{"compound": "HfSn2S6", "system": "freestanding sheet, biaxial strain ε∥ = +4.8%", "method": "r2SCAN", "electron affinity [eV]": 5.8}
{"compound": "L10 VRh", "system": "at a pressure of 12 GPa", "method": "HSE06", "calculated band gap [eV]": 0.0}
{"compound": "MgHg2ZnTe4", "space_group": "P3m1, No. 156", "method": "PBEsol", "energy of formation [eV/atom]": -0.3}
{"compound": "Pd3Ni3Ag2AuSn6", "space_group": "R3, No. 146", "system": "-2% (10-10) biaxial strain", "method": "PBEsol", "density of states within about 0.4 eV of the Fermi level [states/eV per atom]": 0.355, "energy relative to the unstrained cell [meV/atom]": 8.897, "mean in-plane stress, positive in tension [GPa]": -4.352}